Computed values

LuPtAl (space group Pnma, No. 62) by DFT (r2SCAN) => unit-cell edge length a 6.731 Å, b 4.351 Å, lattice parameter c 7.665 Å, calculated density 11.75 g/cm³, mean nearest-neighbor separation 2.648 Å, minimum atomic pair distance r_min 2.566 Å
Zr2CuTe4 (space group I4_1/amd, No. 141), point defect Zn_Cu, 1 in 4 by DFT (r2SCAN) => unit-cell edge length a 8.309 Å, lattice parameter c 11.73 Å, ⟨dNN⟩ (dopant site, 4-fold coordination) 2.620 Å, volumetric strain based on volume per atom 0.822 %
ordered HgS0.1Se0.1Te0.8 (space group P1, No. 1), point defect P_Te (site 7 of 8), 1 in 16 by DFT (r2SCAN) => unit-cell edge length a 4.552 Å, b 7.863 Å, lattice parameter c 18.74 Å, ⟨dNN⟩ (dopant site, 4-fold coordination) 2.473 Å, volumetric strain based on volume per atom -2.003 %
La2Cr2CSi2 (space group I4/mmm, No. 139) by DFT (r2SCAN) => unit-cell edge length a 4.015 Å, lattice parameter c 16.38 Å, calculated density 5.660 g/cm³, mean nearest-neighbor separation 2.293 Å, minimum atomic pair distance r_min 2.008 Å
Pt2Ge (space group P31m, No. 157), point defect Au_Pt (11-fold site), 1 in 18 by DFT (r2SCAN) => unit-cell edge length a 6.672 Å, lattice parameter c 3.625 Å, ⟨dNN⟩ (dopant site, 11-fold coordination) 2.876 Å, volumetric strain based on volume per atom 0.623 %
MgAg2GeS4 (space group I-4, No. 82) by DFT (r2SCAN) => unit-cell edge length a 5.753 Å, lattice parameter c 10.81 Å
Ba6Ge2O (space group P2_1/c, No. 14) by DFT (r2SCAN) => unit-cell edge length a 7.605 Å, b 8.147 Å, lattice parameter c 13.38 Å
D022 NbAl3, point defect In_Al (site 2 of 2), 3.7% In by DFT (r2SCAN) => unit-cell edge length a 3.846 Å, lattice parameter c 8.622 Å, ⟨dNN⟩ (dopant site, 12-fold coordination) 2.879 Å, volumetric strain based on volume per atom 1.131 %
Hg3Zn4Te7 (space group Cm, No. 8), point defect Ga_Zn (site 3 of 4), 12.5% Ga by DFT (r2SCAN) => unit-cell edge length a 19.57 Å, b 4.476 Å, lattice parameter c 10.96 Å, ⟨dNN⟩ (dopant site, 4-fold coordination) 2.738 Å, volumetric strain based on volume per atom 1.377 %
MoNi3 (space group P63/mmc), Re substituting for Mo, 1 in 6 by DFT (r2SCAN) => unit-cell edge length a 5.032 Å, lattice parameter c 4.215 Å, ⟨dNN⟩ (dopant site, 12-fold coordination) 2.527 Å, volumetric strain based on volume per atom -0.243 %
Ga3Al2P4Sb (space group Imm2) by hybrid DFT (HSE06) => unit-cell edge length a 3.963 Å, b 3.966 Å, lattice parameter c 28.00 Å, calculated density 3.840 g/cm³, mean nearest-neighbor separation 2.407 Å, minimum atomic pair distance r_min 2.386 Å
YScO4 (space group Cm, No. 8), point defect Lu_Y, 1 in 4 by DFT (PBEsol) => unit-cell edge length a 6.658 Å, b 3.524 Å, lattice parameter c 5.880 Å, ⟨dNN⟩ (dopant site, 7-fold coordination) 2.250 Å, volumetric strain based on volume per atom -0.763 %